Computed values

crystal; symmetry; case; theory; remark; ΔE_sub [eV]
Ta2PdS6; C2/m; Br_S defect (site 2 of 3), 1 of 18 replaced; r²SCAN+D3(BJ)-ATM; -; 0.4
Sn3Si4C3; P1; Ge_C defect (site 3 of 3), 1 of 9 replaced; LDA; doubtful: it includes the strain energy of another functional's geometry; -0.4
gamma-VH2; Fm-3m; Sn_V defect, 1 of 16 replaced; TM; doubtful: it includes the strain energy of another functional's geometry; 4.5
D022 TaPd3; -; Ag_Pd defect (site 2 of 2), 1 of 27 replaced; r2SCAN; -; 1.2